{"formula": "Bi₂CuO₄ (copper bismuth oxide)", "sg": "#130", "xc": "r2SCAN", "nearest neighbours (Cu–O) [Å]": 1.93, "nearest neighbours (Bi–O) [Å]": 2.15}
{"formula": "orthorhombic cadmium diphosphide", "case": "Si_P, position 4a, x/a = 0.12, y/b = 0.44, z/c = 0.35", "xc": "DD-RSH-CAM", "transition level above valence band (+1/0) [eV]": 0.24, "transition level below conduction band (+1/0) [eV]": 1.93, "transition level above valence band (0/-1) [eV]": 0.74, "transition level below conduction band (0/-1) [eV]": 1.43}